| compound | symmetry | system | method | remark | maximum zone-center phonon frequency (no LO-TO splitting) [cm⁻¹] |
|---|---|---|---|---|---|
| tetragonal SrMgPtGe$_{2}$ | I$\bar{4}$m2, tetragonal | (001) in-plane biaxial strain of +1.5% | PET-MAD-S 1.6 (machine-learned potential) | without LO-TO splitting | 282 |
| CuHg2GaSe4 | I-4 | - | GGA-PBEsol | without LO-TO splitting | 238 |
| tetragonal Nb$_{4}$Mo | I4/m, tetragonal | ε$_{biax}$ = +1% in the (001) plane, all other strains zero | GGA-PBEsol | without LO-TO splitting | 218 |
| KSbS2 | C2/c | +0.75% uniaxial strain along [010] | GGA-PBEsol | without LO-TO splitting | 322 |